Computed values

When a defect pair of a Si dopant on a Ga site and a N dopant on an As site in cubic gallium monoarsenide (charge 0, spin 1/2, about Cs symmetry, nucleus: Ga with 4 As at 2.45 to 2.48 Å, 7.59 Å from the atom with the most spin, mean of 2 alike) is calculated with r2SCAN on HSE06 geometries (remark: this charge is never the stable one; probably depends on the cell's size; rough, as it's sensitive to the k-mesh; the isotropic part lacks core polarization; in a test radical the isotropic part was over 25% off the all-electron value), the isotropic hf interaction constant a of ⁶⁹Ga is 150 MHz and the axial hyperfine coupling constant b of ⁶⁹Ga (with A∥ = a + 2b) is 2.89 MHz. When a Mo dopant on a Ga site in beta-gallium sesquioxide (charge +2, spin 1/2, on the Ga site with 6 O at a mean 2.00 Å, about Cs symmetry, nucleus: Ga with 4 O at 1.81 to 1.94 Å, 3.38 Å from the atom with the most spin) is calculated with r2SCAN on HSE06 geometries (remark: the isotropic part lacks core polarization; in a test radical the isotropic part was over 25% off the all-electron value), the isotropic hf interaction constant a of ⁶⁹Ga is 8.22 MHz and the axial hyperfine coupling constant b of ⁶⁹Ga (with A∥ = a + 2b) is 0.44 MHz.